Crystal & Case & Functional & Remark & Result \\
\hline
ligand-exchange pathway from TaH$_{3}$Cl$_{2}$ + SiH$_{4}$ to TaH$_{4}$Cl + SiH$_{3}$Cl in the gas phase & - & PW6B95-D3(BJ)//ωB97X-D3(BJ) & not checked against measurements; the saddle lies below the separated products & enthalpy barrier at 298 K with respect to the free reactants on the singlet potential energy surface 66.0 kJ/mol \\
gas-phase reaction HfH$_{2}$(CH$_{3}$O)$_{2}$ + H$_{2}$ → HfH$_{3}$(CH$_{3}$O) + CH$_{3}$OH & - & CCSD(T)//ωB97X-D3(BJ) & the same calculation in ωB97M-V missed its lab check on activation energies; the saddle lies below the separated products; its basis overbinds saddles with such heavy atoms, so the barrier is probably too low & enthalpy barrier at 298 K with respect to the free reactants on the singlet potential energy surface 142.3 kJ/mol \\
gas-phase reaction MoHCl$_{3}$ + H$_{2}$ → MoH$_{2}$Cl$_{2}$ + HCl & - & ωB97M-V//ωB97X-D3(BJ) & this method missed its lab check on activation energies & transition-state enthalpy relative to the separated reactants at 298 K for the triplet pathway 128.9 kJ/mol \\
gas-phase reaction PtClF(CO)$_{2}$ + HF → PtF$_{2}$(CO)$_{2}$ + HCl & - & ωB97M-V//ωB97X-D3(BJ) & this method missed its lab check on activation energies & enthalpy barrier at 298 K with respect to the free reactants on the singlet potential energy surface 80.1 kJ/mol \\
oxidative addition IrCl3(g) + CH3OH(g) → IrH(CH3O)Cl3(g) & - & ωB97M-V//ωB97X-D3(BJ) & this method missed its lab check on activation energies; strong spin-orbit coupling is left out & transition-state enthalpy relative to the separated reactants at 298 K for the triplet pathway 56.9 kJ/mol \\
gas-phase protolysis ScCp2Cl + N2H4 → Sc(NH2NH)CpCl + CpH & - & PBE0-D3(BJ)//ωB97X-D3(BJ) & the same calculation in ωB97M-V missed its lab check on activation energies; the saddle lies below the separated products & enthalpy barrier at 298 K with respect to the free reactants on the singlet potential energy surface 36.7 kJ/mol \\
gas-phase protolytic release of cyclopentadiene from CpRu(CO)2Et by CH$_{3}$SH, leaving Ru(C$_{2}$H$_{5}$)(CH$_{3}$S)(CO)$_{2}$ & - & r2SCAN-D4//ωB97X-D3(BJ) & the same calculation in ωB97M-V missed its lab check on activation energies; the saddle lies below the separated products; part of the path wasn't followed, so the barrier may be higher & enthalpy barrier at 298 K with respect to the free reactants on the singlet potential energy surface 80.9 kJ/mol \\
gas-phase addition W((CH3)3CN)2(N(CH3)2)2 + HCl → W((CH3)3CNH)((CH3)3CN)(N(CH3)2)2Cl & - & ωB97M-V//ωB97X-D3(BJ) & not checked against measurements & enthalpy barrier at 298 K with respect to the free reactants on the singlet potential energy surface -31.8 kJ/mol \\
the gas-phase protolysis Ni(dmap)2 + CH3OH → Ni(CH3O)(dmap) + Hdmap & Hdmap: 1-dimethylamino-2-propanol, dmap: 1-dimethylamino-2-propoxide & PBE0-D3(BJ)//ωB97X-D3(BJ) (ωB97X-V for some structures) & the same calculation in ωB97M-V missed its lab check on activation energies; the saddle lies below the separated products; spin-contaminated & enthalpy barrier at 298 K with respect to the free reactants on the singlet potential energy surface 7.0 kJ/mol \\
MoBr$_{4}$ + (CH$_{3}$)$_{3}$CNH$_{2}$ → Mo((CH$_{3}$)$_{3}$CNH)Br$_{3}$ + HBr (protonolysis, gas phase) & - & ωB97M-V//ωB97X-D3(BJ) & this method missed its lab check on activation energies & transition-state enthalpy relative to the separated reactants at 298 K for the triplet pathway 37.3 kJ/mol \\
gas-phase abstraction Cu(P(CH3)3)(acac) + CH3 → Cu(P(CH2)(CH3)2)(acac) + CH4 & acac: acetylacetonate & PW6B95-D3(BJ)//ωB97X-D3(BJ) & the same calculation in ωB97M-V missed its lab check on activation energies & enthalpy barrier at 298 K with respect to the free reactants on the doublet potential energy surface 35.6 kJ/mol \\
formation of Al(CH$_{2}$)(CH$_{3}$)Cl and CHF$_{3}$ from Al(CH$_{3}$)$_{2}$Cl and CF$_{3}$ via gas-phase abstraction & - & PW6B95-D3(BJ)//ωB97X-D3(BJ) & the same calculation in ωB97M-V missed its lab check on activation energies & enthalpy barrier at 298 K with respect to the free reactants on the doublet potential energy surface 29.9 kJ/mol \\
the gas-phase protolysis Sn(CH3)4 + HCl → Sn(CH3)3Cl + CH4 & - & r2SCAN-D4//ωB97X-D3(BJ) & the same calculation in ωB97M-V missed its lab check on activation energies & enthalpy barrier at 298 K with respect to the free reactants on the singlet potential energy surface 62.4 kJ/mol \\
oxidative addition PtCl2(CO)(g) + H2S(g) → PtH(SH)Cl2(CO)(g) & - & PBE0-D3(BJ)//ωB97X-D3(BJ) & the same calculation in ωB97M-V missed its lab check on activation energies; the saddle lies below the product & enthalpy barrier at 298 K with respect to the free reactants on the singlet potential energy surface -28.8 kJ/mol \\
bimolecular gas-phase O-transfer step from Co(CH$_{2}$CHCH$_{2}$)(CO)$_{2}$ + N$_{2}$O to CoO(CH$_{2}$CHCH$_{2}$)(CO)$_{2}$ + N$_{2}$ & - & ωB97M-V//ωB97X-D3(BJ) & this method missed its lab check on activation energies; a far lower saddle may exist & transition-state enthalpy relative to the separated reactants at 298 K for the triplet pathway 87.4 kJ/mol \\
gas-phase reaction MoCp2 + SiH3NHSiH3 → MoH(N(SiH3)2)Cp2 & second reactant: a molecular model of an imide bridge; surface modeled: silicon nitride & ωB97M-V//ωB97X-D3(BJ) & not checked against measurements & enthalpy barrier at 298 K with respect to the free reactants on the singlet potential energy surface 49.8 kJ/mol \\
the gas-phase reaction CH2CCHCHCHCCH → CHCCHCCHCCH + H2 & - & optB88-vdW//PBE0-D3(BJ) & the same calculation in ωB97M-V missed its lab check on main-group barriers & activation enthalpy ΔH‡ at 298 K, one step 327.9 kJ/mol \\
the gas-phase protolysis MoO(CH3O)2Cl2 + CH3OH → MoO(CH3O)3Cl + HCl & - & r2SCAN-D4//ωB97X-D3(BJ) & the same calculation in ωB97M-V missed its lab check on activation energies; the saddle lies below the separated products & enthalpy barrier at 298 K with respect to the free reactants on the singlet potential energy surface -14.5 kJ/mol \\
the gas-phase ligand exchange RhCl3 + SiH2I2 → RhCl2I + SiH2ClI & - & r2SCAN-D4//ωB97X-D3(BJ) & not checked against measurements; a ground state's spin is unsure & enthalpy barrier at 298 K with respect to the free reactants on the singlet potential energy surface -49.1 kJ/mol \\
the gas-phase insertion Pt(CH3)2(CO)2 + SiF2 → Pt(SiF2CH3)(CH3)(CO)2 & - & r2SCAN-D4//ωB97X-D3(BJ) & the same calculation in ωB97M-V missed its lab check on activation energies & enthalpy barrier at 298 K with respect to the free reactants on the singlet potential energy surface -24.7 kJ/mol \\
gas-phase silylation Ni(CH2CHCH2)Cp + SiHCl3 → Ni(SiCl3)Cp + CH3CHCH2 & - & r2SCAN-D4//ωB97X-D3(BJ) & not checked against measurements; the saddle lies below the separated products; part of the path wasn't followed, so the barrier may be higher & enthalpy barrier at 298 K with respect to the free reactants on the singlet potential energy surface 33.7 kJ/mol \\
gas-phase reaction WCl$_{5}$F + HF → WCl$_{4}$F$_{2}$ + HCl & - & r2SCAN-D4//ωB97X-D3(BJ) & the same calculation in ωB97M-V missed its lab check on activation energies & enthalpy barrier at 298 K with respect to the free reactants on the singlet potential energy surface 60.9 kJ/mol \\
gas-phase reaction HfI$_{4}$ + CH$_{3}$SH → Hf(CH$_{3}$S)I$_{3}$ + HI & - & PW6B95-D3(BJ)//ωB97X-D3(BJ) & the same calculation in ωB97M-V missed its lab check on activation energies & enthalpy barrier at 298 K with respect to the free reactants on the singlet potential energy surface 53.5 kJ/mol \\
the gas-phase ligand exchange Al(CH3)2Cl + Si(CH3)3(N(CH3)2) → Al(N(CH3)2)(CH3)Cl + Si(CH3)4 & - & PW6B95-D3(BJ)//ωB97X-D3(BJ) & not checked against measurements & enthalpy barrier at 298 K with respect to the free reactants on the singlet potential energy surface 45.1 kJ/mol \\